First-principles data

MnAlPb (space group No. 129); DFT (PBEsol); magnetization M: 0.7 μ_B/atom